Computed values

Crystal & Symmetry & Case & Functional & Remark & Result \\
\hline
MgPtAgGa(110) surface & F$\bar{4}$3m, #216 & 6.7 Å thick & r2SCAN+SOC & - & WF 4.35 eV \\
LaIr$_2$GeSi(100) surface & I4mm, #107 & 8.3 Å thick & r2SCAN+SOC & - & electronic density of states near the Fermi level (within about 0.2 eV) 0.435 states/eV per atom \\
ordered Al$_{0.5}$In$_{0.5}$As$_{0.25}$Sb$_{0.75}$ & C2, #5 & - & HSE06 & - & calculated bandgap 1.09 eV \\
Ag3Al5 & P2/m & neutral Ag-on-Al antisite (next to 4 Ag and 8 Al), 32-atom cell & r2SCAN & - & mean radial displacement of the defect's first coordination shell (positive outward) 0.014 Å; maximum atomic displacement in the host lattice 0.064 Å \\
ScNbCo$_2$ & P4/mmm, #123 & - & PBEsol & - & longitudinal acoustic velocity (polycrystalline average) 5.019 km/s; transverse acoustic velocity v$_T$ in polycrystalline form 2.315 km/s; θ$_D$ from elastic constants 319.1 K \\
Y3CBi & P63/mmc & (10-10) surface, 11.7 Å film & HSE06 & - & WF 3.45 eV \\
V2OF4 & C2/c & - & r2SCAN & doubtful & directionally averaged hole effective mass (harmonic mean) 7.638 m_0 \\
VCr$_3$ & P4/mmm, #123 & neutral Cr vacancy (next to 8 Cr), Cr-rich limit, 32-atom supercell & rVV10 & doubtful: it includes the strain energy of another functional's geometry & formation energy E$_f$ 3.63 eV \\